Calculated properties

With r²SCAN+U, we obtain for monoclinic VZr2NaF11 (C2/m, No. 12) an electric field gradient V_zz at Na of 1.77 ×10²¹ V/m², a η of the EFG at Na of 0.22, a magnitude of e²qQ/h at the Na site of 4.46 MHz, a frequency of the uppermost Na NQR line of 2.25 MHz, an electric field gradient V_zz at Zr of 6.57 ×10²¹ V/m² and a η of the EFG at Zr of 0.87.

Calculations on monoclinic Zn5Au5Ag2 (C2/m, No. 12) with r²SCAN yield an electric field gradient V_zz at Ag of 4.73 ×10²¹ V/m² and a η of the EFG at Ag of 0.24.

Calculations on orthorhombic Ag2BrF2 (Immm, No. 71) with r²SCAN yield an electric field gradient V_zz at Ag of -8.84 ×10²¹ V/m², a η of the EFG at Ag of 0.50, an electric field gradient V_zz at Br of -43.1 ×10²¹ V/m², a η of the EFG at Br of 0.17, a magnitude of e²qQ/h at the Br site of 321 MHz and a frequency of the uppermost Br NQR line of 161 MHz.

Calculations on orthorhombic ScNa2Cl5 (Cmcm, No. 63) with r²SCAN+rVV10 yield an electric field gradient V_zz at Na of -0.51 ×10²¹ V/m², a η of the EFG at Na of 0.80, a magnitude of e²qQ/h at the Na site of 1.28 MHz, a frequency of the uppermost Na NQR line of 0.706 MHz, an electric field gradient V_zz at Sc of 4.57 ×10²¹ V/m² and a η of the EFG at Sc of 0.09.